Simulation summary

With r2SCAN on PBEsol geometries, we obtain for interstitial nitrogen atom at the 71° 1/2⟨111⟩ dislocation (mixed character) in tantalum (Ta) [Im-3m, No. 229] (Burgers vector 1/2⟨111⟩, line along ⟨111⟩, glide plane (110), one defect per 8.5 Å of line) (remark: this method missed its lab check) a defect–dislocation binding energy, positive for attraction of 0.28 eV.
Calculations on the reaction Ru(acac)* + H* → Ru* + Hacac* on Al/Ru-terminated RuAl(110) (Hacac: acetylacetone (enol), acac: acetylacetonate) with harmonic transition-state theory on r2SCAN+rVV10//rev-vdW-DF2 (remark: the same calculation in rev-vdW-DF2 missed its lab check on barriers; the saddle is only one stage's, and another may be higher; a much lower path may exist; DFT didn't follow the whole path; the slab's lower magnetic state isn't used) yield a log10 k_fwd (s⁻¹ per site, unit coverages) at 200 °C of -9.6, a log10 k_fwd (s⁻¹ per site, unit coverages) at 300 °C of -5.7, a log10 k_fwd (s⁻¹ per site, unit coverages) at 400 °C of -3.0 and a log10 of the reverse rate coefficient in s⁻¹ per surface site at 300 °C, for unit coverages of the reacting species of 4.0.
Calculations on the reaction SiF* + H* → HF* + Si* on Rh(100) with optB88-vdW//rev-vdW-DF2 (remark: not checked against measurements) yield a reaction energy for separately adsorbed reactants and products of 1.89 eV.
Calculations on a Ga atom (with a share of the trapped electrons; neighbours O at 1.88, 1.91 and 1.94 Å; nearest metal Ga at 2.50 Å; 1.63 Å from the defect) at an O vacancy (charge 0; the missing O was bonded to 3 Ga; nearest metals Ga at 1.5 Å, Ga at 1.6 Å, Ga at 2.1 Å, Ga at 3.2 Å and Ga at 3.4 Å) in a-Ga2O3 with HSE06 on r2SCAN geometries (remark: such values missed their lab check; a learned potential made the glass) yield a ⁷¹Ga quadrupole coupling constant (C_Q) of -14.4 MHz and an EFG asymmetry parameter η of 0.68.
Calculations on an O atom (bonded to 1 In and 2 Ga; 2.80 Å from the defect) at an O vacancy (charge 0; the missing O was bonded to 3 Ga; nearest metals Ga at 1.6 Å, Ga at 2.0 Å, Ga at 2.1 Å, In at 3.3 Å and Ga at 3.4 Å) in amorphous In-Ga-O with In:Ga = 1:2 with HSE06 on r2SCAN geometries (remark: such values missed their lab check; a learned potential made the glass; includes a lasting rearrangement of the glass) yield a NQCC C_Q for ¹⁷O of 4.83 MHz.
Calculations on P-AlSe/HfSe2 with GaSe-type AlSe above HfSe2, AbC AbbA stacking (sites lettered from the bottom, anions in capitals, strained to a common lattice) with HSE06-D3(BJ) on r2SCAN+rVV10 geometries (remark: not checked against measurements) yield an electrostatic potential of the top vacuum region relative to the bottom one of 53.9 mV.
With r2SCAN on r2SCAN+rVV10 geometries, we obtain for a free-standing (010) film of 5 cation layers cut from antipolar orthorhombic (Pbca) ZrO2 (indexed on a 10.1 × 5.3 × 5.1 Å cell, bare) (remark: not checked against measurements; it may have no barrier to the lower form; only metastable) a surface energy σ (mean of both faces) of 1.72 J m-2, an energy difference E − Em (m: bulk monoclinic P21/c phase) of 590.4 meV per cation and a magnitude of the vacuum potential step across the slab of 0.00 eV.
Calculations on monoclinic Hf0.5Zr0.5O2 of space group P21/c doped with Al (6.25% of cation sites) and Ti (3.12% of cation sites), compensated by vacancies on 1.56% of O sites (stress-free, one quasi-random Zr15Hf14Al2TiO63 cell) with LDA (remark: not checked against measurements) yield an average high-frequency dielectric constant ε∞ of 5.08.
With PBE0-D3(BJ)//ωB97X-D3(BJ), we obtain for the gas-phase proton-transfer reaction GaClF2 + HCl → GaCl2F + HF (remark: the same calculation in ωB97M-V missed its lab check on activation energies; the saddle lies below the separated products) a Δ‡H at 298 K (singlet PES, referenced to separated reactants) of -38.0 kJ mol⁻¹.
Calculations on interstitial O in PtAl2 [Fm-3m] (under 1 bar each of H2O and H2, if no compound forms) with r2SCAN+rVV10 on rescaled r2SCAN geometries (remark: not checked against measurements; the lowest interstitial has a host atom off its site, which may take a high barrier to reach; in the undisturbed crystal it would dissolve less, bind to vacancies more strongly and perhaps move faster; beyond the dilute limit, so only a formal value) yield a log₁₀ ceq (dissolved O atoms per host atom, T = 100 °C) of 1.4, a log₁₀ ceq (dissolved O atoms per host atom, T = 400 °C) of 0.5 and a log₁₀ ceq (dissolved O atoms per host atom, T = 800 °C) of 0.3.
Calculations on an O atom (bonded to C, and to Y of the surface) of intact adsorbed HCOOH on bare bixbyite Y2O3(111) (coverage 0.52 per nm²) with PBEsol ΔSCF on r2SCAN+rVV10 geometries (remark: its lab check passed, but had no case like this; at best metastable, as a reacted form is lower) yield an O 1s core ionization energy (relative to the vacuum level of the surface with no adsorbate, calibrated using one experimental peak) of 535.45 eV and a ΔEB(O 1s) relative to the substrate line of 1.40 eV.
Calculations on a complex of a nitrogen substitutional and an oxygen interstitial in germanium-I (at the measured lattice, charge 0, spin 1/2, about C1 symmetry, nucleus: O with 2 Ge at 1.77 to 1.80 Å, part of the defect, 3.48 Å from the atom with the most spin) with r2SCAN on HSE06 geometries (remark: rough, as it's sensitive to the k-mesh; in a test radical the isotropic part was over 25% off the all-electron value) yield a ¹⁷O isotropic hyperfine coupling constant of -3.15 MHz and an anisotropic part b of the ¹⁷O hyperfine interaction (A∥ = a_iso + 2b) of -0.81 MHz.